First-principles data

La6Sn2NO (Fm-3m) | HSE06 | density of states N(E) averaged over approximately EF ± 0.4 eV 0.589 states/eV per atom
strontium gold silicide SrAuSi (P3m1), neutral Si monovacancy (V_Si), 54-atom supercell | r²SCAN+D4+SOC | density of states N(E) averaged over approximately EF ± 0.4 eV 0.478 states/eV per atom
Ba3TaNbCrO9 (P3m1) | r²SCAN | density of states N(E) averaged over approximately EF ± 0.4 eV 0.139 states/eV per atom | spin polarisation near the Fermi level -87.22 % | maximum atom-resolved spin moment 2.372 μB
intermetallic FeCoNi3 (P3m1), Ru incorporated on the Co sublattice (Ru_Co) (next to 6 Co, 3 Fe and 3 Ni), 25% Ru-doped | GGA-PBEsol | density of states N(E) averaged over approximately EF ± 0.4 eV 1.238 states/eV per atom | spin polarisation near the Fermi level -44.72 % | total spin moment per cell 20.93 μB | maximum atom-resolved spin moment 2.434 μB
scandium copper selenide Sc2CuSe (P2_1/m), Te incorporated on the Se sublattice (Te_Se), site fraction 1/8 | BEEF-vdW | density of states N(E) averaged over approximately EF ± 0.4 eV 0.796 states/eV per atom
MnPdCu4 (F-43m), neutral Cu vacancy, 24-atom cell | r²SCAN | density of states N(E) averaged over approximately EF ± 0.4 eV 0.394 states/eV per atom | spin polarisation near the Fermi level -14.90 % | total spin moment per cell 17.8 μB | maximum atom-resolved spin moment 4.332 μB
ordered Zr0.5Ti1.5Ge (I4mm) | GGA-PBEsol | density of states N(E) averaged over approximately EF ± 0.4 eV 0.918 states/eV per atom
GeSi5C6 (Cm), Al incorporated on the Si sublattice (Al_Si) (site 4 of 5), 10% Al-doped | GFN1-xTB (tight binding) (remark: doubtful: this method may have relaxed the cell to another structure than the given one) | density of states N(E) averaged over approximately EF ± 0.4 eV 0.163 states/eV per atom
Hf4ZnInC2 (P-6m2), Ge substituting for In, 1 in 4 | r²SCAN | density of states N(E) averaged over approximately EF ± 0.4 eV 0.421 states/eV per atom
tetragonal spinel ZnV2O4, As incorporated on the Zn sublattice (As_Zn), site fraction 1/4 | r²SCAN (remark: not the ground state) | density of states N(E) averaged over approximately EF ± 0.4 eV 0.220 states/eV per atom | spin polarisation near the Fermi level 99.61 % | total spin moment per cell 17 μB | maximum atom-resolved spin moment 1.805 μB
intermetallic CaRuZn (C2/m), Sr incorporated on the Ca sublattice (Sr_Ca), site fraction 1/12 | HSE06 (remark: doubtful: the cell isn't fully relaxed) | density of states N(E) averaged over approximately EF ± 0.4 eV 0.442 states/eV per atom
AgAl7 (R-3m), Ga substituting for Al (site 1 of 4), 1 in 28 | HSEsol | density of states N(E) averaged over approximately EF ± 0.4 eV 0.315 states/eV per atom
lead copper telluride PbCuTe2 (P4/nmm) | GGA-PBEsol | density of states N(E) averaged over approximately EF ± 0.4 eV 0.254 states/eV per atom
intermetallic FeCo3Pt4 (I4/mmm), Mn incorporated on the Co sublattice (Mn_Co) (next to 4 Co and 8 Pt), site fraction 1/12 | GGA-PBEsol | density of states N(E) averaged over approximately EF ± 0.4 eV 1.042 states/eV per atom | spin polarisation near the Fermi level -43.62 % | total spin moment per cell 41.53 μB | maximum atom-resolved spin moment 3.409 μB
yttrium ruthenium silicide YRuSi (Pnma) | r²SCAN+rVV10 | density of states N(E) averaged over approximately EF ± 0.4 eV 0.644 states/eV per atom
intermetallic Mg5RhCu4 (P4/mmm), Li incorporated on the Mg sublattice (Li_Mg) (site 2 of 3), site fraction 1/20 | r²SCAN+rVV10 | density of states N(E) averaged over approximately EF ± 0.4 eV 0.289 states/eV per atom